the reaction Ti(CH3CH(CH3)OH)(CH3CH(CH3)O)(NH)* → Ti(CH3CH(CH3)O)(NH)* + CH3CH(CH3)OH* on N/Ti-terminated TiN(100) / rev-vdW-DF2 (remark: this method puts whole depositions too far uphill) / ΔEr (each adsorbed species calculated separately) 0.21 eV
N on O's site in amorphous In-Zn oxide (In:Zn = 1:3), at an O site originally bonded to Zn at 1.95 Å, Zn at 1.99 Å, Zn at 2.04 Å, In at 2.08 Å, Fermi level at the conduction band minimum, against ½N2 and ½O2 / HSE06 (remark: a learned potential made the glass; not checked against measurements, and a related check on crystals missed; a single hole may be bound too weakly; one site in one model; may include the glass's own relaxation) / ΔEf (charge 0) 4.77 eV
single layer of SnS-type GeSe, with -4% biaxial strain applied, after relaxing an initially polar structure / HSE06 on r2SCAN+rVV10 geometries (remark: not checked against measurements) / valence band maximum relative to the vacuum above (at 0.80 of the way from Γ to X) -4.432 eV / CBM energy at 0.82 of the distance from Γ to Y, referenced to the top-surface vacuum level -3.364 eV
low-density amorphous structure of InGaZnO4 at 4.75 grams per cubic centimetre, O atom (bonded to 1 In, 1 Ga and 2 Zn; 2.91 Å from the defect) at an O vacancy holding two H (charge 0; as two H on metals; the missing O was bonded to 2 In and 1 Zn; nearest metals In at 2.1 Å, In at 2.5 Å, Zn at 2.5 Å, Zn at 2.6 Å and Zn at 3.7 Å) / HSE06 on r2SCAN geometries (remark: such values missed their lab check; a learned potential made the glass) / electric quadrupole coupling constant C_Q of the O-17 nucleus 3.12 MHz
thermal ALD of IrSi on Si-terminated IrSi(011) (axes b < a < c) from Ir(acac)(CO)2, then Si2Cl6, then H2, doses: 10 Pa for 2 s then 100 Pa for 10 s then 100 Pa for 10 s, with 5 s purges, acac: acetylacetonate / a mean-field microkinetic model on optB88-vdW//rev-vdW-DF2 (worse than guessing on published processes) (remark: this model missed its lab check; growth from the precursor alone may be false; the precursor already loosens a ligand as it lands; the model has no sink for the precursor's carbon, so any that stays limits growth; saturation is unsure, as dense layers rebuild the surface; self-limited growth, off the film's composition) / net areal density of Ir atoms added per cycle at 300 °C 6.2 atoms/nm² / net areal density of Si atoms added per cycle at 300 °C 0.65 atoms/nm² / net areal density of Ir atoms added per cycle at 400 °C 29 atoms/nm² / net areal density of Si atoms added per cycle at 400 °C 1.7 atoms/nm²
free-standing (001) slab of polar orthorhombic (Pca21) HfO2 with 6 cation layers, polar axis c, with 2 × (OH⁻ added on the positive face and H⁺ added on the negative face) per 26 Å² cell, faces named by its polarization as cut / PBEsol on r2SCAN+rVV10 geometries (remark: not checked against measurements) / bulk energy difference ΔE, parent phase minus monoclinic (P21/c) phase 60.0 meV per cation
reaction Al(Me-amd)(C2H5)2* → Al(Me-amd)(C2H5)* + C2H5* on Al-terminated θ-CuAl2(001), Me-amd: N,N'-dimethylacetamidinate / harmonic transition-state theory on r2SCAN+rVV10//rev-vdW-DF2 (remark: the same calculation in rev-vdW-DF2 missed its lab check on barriers; the saddle has no imaginary mode on a rigid slab) / log10 kf(200 °C) in s⁻¹ 5.7 / log10 kf(300 °C) in s⁻¹ 6.7 / log10 kf(400 °C) in s⁻¹ 7.4 / log10 of the backward rate constant in site⁻¹ s⁻¹ at 300 °C and unit coverages 5.9 / log10 of the reaction probability per incident gas molecule at 300 °C 0.0
coordination of the C2H3O2⁻ anion to [Zn(C2H3O2)(H2O)5]⁺ in water to yield neutral [Zn(C2H3O2)2(H2O)4] and release one H2O, ligand, in any protonation state: acetate / LC-ωPBE-D3(BJ)/SMD//B3LYP-D4 with no outer waters (remark: the same calculation in ωB97M-V/SMD missed its lab check; the method's mean absolute error on like measurements is 8.8 log units) / log K for binding at 25 °C 5.0
Pt adatom on Al-terminated fluorite PtAl2(111), unreconstructed surface, lowest-energy termination / PBEsol (remark: not checked against measurements; a lower form of the defect may exist) / E_f^eff at 300 °C (relative to stoichiometric bulk) 1.25 eV
isolated neutral Sr–Ru atom pair, most stable electronic state found, E = 0 for the dissociated atoms / scalar-relativistic LDA (remark: not checked against measurements; the basis may hold a barely bound electron too tightly) / pair interaction energy at an interatomic distance of 0.4 Å 4843.3 eV
SiOCH model surface of methylated a-SiO2 (2.8 Si-CH3/nm², 1.4 OH/nm²), bis(ethylcyclopentadienyl)ruthenium adsorbed on a full inhibitor layer of octylphosphonic acid (bound by OctPO3H2 + OH* → PC8H18O3* + H2O; 0.7 per nm²), A = 1.45 nm² per cell / rev-vdW-DF2//r2SCAN+rVV10 (remark: not checked against measurements; one patch of a glass that a learned potential made; the slab may have a lower form) / molecular adsorption energy (negative if bound) -0.82 eV
ZnO (P63mc) at a doping level of 2.6×10²¹ cm⁻³ (6.25% substitution of Zn by Nb), without spin-orbit coupling, periodic arrangement of neutral dopant atoms, undoped bulk r2SCAN cell dimensions / TASK on r2SCAN geometries (remark: not checked against measurements) / dopant scattering strength for electrons 1.05 eV from the band edge at scattering vector 0.60 Å⁻¹, as rms matrix element times cell volume 17 eV Å³